First-principles data

compound	symmetry	case	method	remark	result
FePtPdNi	R3m	+1% biaxial strain in the (10-10) plane	EAM (force field)	-	strain-induced change in total energy 1.872 meV per atom; mean in-plane normal stress in the tension-positive convention 2.254 GPa
wurtzite gallium antimonide	#186	+3.38% shear, axes [1-100] and [11-20]	GGA-PBEsol	-	strain-induced change in total energy 3.085 meV per atom; shear stress component 1.053 GPa
ordered Hf₀.₅Zr₀.₅O₂	#65	under uniaxial strain of -0.8% in the [001] direction	PET-OMat-S (machine-learned potential)	-	strain-induced change in total energy 0.885 meV per atom; uniaxial stress (tension positive) -2.824 GPa
C1 Ge3 Si4	#38	+1.6% [010] uniaxial strain, lateral dimensions fixed	PET-OMat-S (machine-learned potential)	-	strain-induced change in total energy 2.747 meV per atom; uniaxial stress (tension positive) 2.864 GPa
C1 In2 S1	#160	-1% equibiaxial strain in (0001)	DFT-LDA	-	strain-induced change in total energy 2.502 meV per atom; mean in-plane normal stress in the tension-positive convention -2.027 GPa
Al4 Hg1 Ni1	#166	-3% equibiaxial strain in (0001)	MACE-MPA-0 (machine-learned potential)	-	strain-induced change in total energy 15.00 meV per atom; mean in-plane normal stress in the tension-positive convention -4.521 GPa
silica	#180	(10-10) biaxial strain, ε∥ = +3%, ε⊥ = 0	non-SCC DFTB (tight binding)	-	strain-induced change in total energy 23.95 meV per atom; mean in-plane normal stress in the tension-positive convention 9.327 GPa
Sr2ZrTiO6	Fm-3m	+3% uniaxial strain along [111]	rigid-ion Morse (force field)	-	strain-induced change in total energy 8.528 meV per atom; uniaxial stress (tension positive) 6.925 GPa
W2MoGeSi5	Cm	-3% uniaxial strain along [010], other dimensions held	SevenNet-l3i5 (machine-learned potential)	-	strain-induced change in total energy 15.43 meV per atom; uniaxial stress (tension positive) -12.22 GPa
O5 S1 Ti1	#62	+0.8% equibiaxial strain in (001)	PET-OMAD-S (machine-learned potential)	-	strain-induced change in total energy 0.917 meV per atom; mean in-plane normal stress in the tension-positive convention 1.329 GPa
Ge2STe	Cm	-2.4% uniaxial strain along [100]	rev-vdW-DF2	-	strain-induced change in total energy 1.590 meV per atom; uniaxial stress (tension positive) -0.873 GPa
CoNi4Si10	Immm	+2% biaxial strain in the (010) plane, other dimensions held	GGA-PBEsol	-	strain-induced change in total energy 11.05 meV per atom; mean in-plane normal stress in the tension-positive convention 6.587 GPa
epsilon-iron monosilicide	#198	under uniaxial strain of -4.5% in the [111] direction	vdW-DF2	-	strain-induced change in total energy 26.69 meV per atom; uniaxial stress (tension positive) -16.26 GPa
Ge2 Si2 Ti1 V1	#22	+3.38% shear, axes [001] and [100]	MACE-MPA-0 (machine-learned potential)	-	strain-induced change in total energy 5.960 meV per atom; shear stress component 3.926 GPa
TlBiS2	R-3m	-3.6% uniaxial strain along [11-20]	DFT-LDA	-	strain-induced change in total energy 6.187 meV per atom; uniaxial stress (tension positive) -2.163 GPa
Al2 La1 O6 Y1	#121	(001) biaxial strain, ε∥ = +2.4%, ε⊥ = 0	GGA-PBEsol	-	strain-induced change in total energy 15.01 meV per atom; mean in-plane normal stress in the tension-positive convention 9.421 GPa
Ca1 Cd1 Zn1	#46	+1.5% equibiaxial strain in (001)	PET-OMAD-S (machine-learned potential)	-	strain-induced change in total energy 1.838 meV per atom; mean in-plane normal stress in the tension-positive convention 0.925 GPa
ordered KTa₀.₅Nb₀.₅O₃	#160	-1.5% equibiaxial strain in (11-20)	r²SCAN	-	strain-induced change in total energy 6.058 meV per atom; mean in-plane normal stress in the tension-positive convention -5.228 GPa
Lu1 Mg8 Rb2 Sb8 Y1	#12	-1% equibiaxial strain in (001)	PET-OMAD-S (machine-learned potential)	-	strain-induced change in total energy 1.410 meV per atom; mean in-plane normal stress in the tension-positive convention -0.800 GPa
ordered Sc₀.₇₅Al₀.₂₅N	#166	under uniaxial strain of -1.5% in the [11-20] direction	PET-OMat-S (machine-learned potential)	-	strain-induced change in total energy 2.670 meV per atom; uniaxial stress (tension positive) -5.364 GPa
ordered BaZr₀.₅Ti₀.₅O₃	#25	+1.6% [100] uniaxial strain, lateral dimensions fixed	rigid-ion Morse (force field)	doubtful	strain-induced change in total energy 3.209 meV per atom; uniaxial stress (tension positive) 4.491 GPa
As2 B1 In2 Sb1	#44	-1.5% equibiaxial strain in (001)	GGA-PBEsol	-	strain-induced change in total energy 3.748 meV per atom; mean in-plane normal stress in the tension-positive convention -1.641 GPa
Pb3ZrSn2O9	Pmm2	+1% biaxial strain in the (001) plane, other dimensions held	PET-OMAD-S (machine-learned potential)	-	strain-induced change in total energy 2.664 meV per atom; mean in-plane normal stress in the tension-positive convention 2.974 GPa
BaSrTi2O6	Fm-3m	+0.8% uniaxial strain along [001]	PET-OMat-S (machine-learned potential)	-	strain-induced change in total energy 0.582 meV per atom; uniaxial stress (tension positive) 1.826 GPa
K1 La1 O6 Ru2	#38	+3.6% equibiaxial strain in (001)	GGA-PBEsol	-	strain-induced change in total energy 32.63 meV per atom; mean in-plane normal stress in the tension-positive convention 11.77 GPa
ordered Mg₀.₄Zn₀.₆O	#166	under uniaxial strain of -1% in the [11-20] direction	rigid-ion Morse (force field)	-	strain-induced change in total energy 0.814 meV per atom; uniaxial stress (tension positive) -2.842 GPa
alpha-quartz-type boron phosphate	-	(0001) biaxial strain, ε∥ = +3%, ε⊥ = 0	GGA-PBEsol	-	strain-induced change in total energy 8.327 meV per atom; mean in-plane normal stress in the tension-positive convention 4.963 GPa
ordered Mg₀.₅Cd₀.₅S₀.₇₅Se₀.₂₅	#65	(010) biaxial strain, ε∥ = +2%, ε⊥ = 0	GGA-PBE	-	strain-induced change in total energy 7.178 meV per atom; mean in-plane normal stress in the tension-positive convention 2.898 GPa
Cd6 S5 Se1	#156	+1.6% equibiaxial strain in (10-10)	Stillinger-Weber (force field)	-	strain-induced change in total energy 5.079 meV per atom; mean in-plane normal stress in the tension-positive convention 1.971 GPa
PtSeTe	P3m1	+2.4% uniaxial strain along [11-20]	MACE-MPA-0 (machine-learned potential)	doubtful: it relaxed to a cell whose proportions differ from the given one's by over 8%	strain-induced change in total energy 3.987 meV per atom; uniaxial stress (tension positive) 2.285 GPa
B2 MgPd	-	under uniaxial strain of +3% in the [001] direction	EAM (force field)	-	strain-induced change in total energy -0.811 meV per atom; uniaxial stress (tension positive) -0.519 GPa
ordered W₀.₅Mo₀.₅STe	#187	under uniaxial strain of -1.5% in the [1-100] direction	DFT-LDA	-	strain-induced change in total energy 2.967 meV per atom; uniaxial stress (tension positive) -3.002 GPa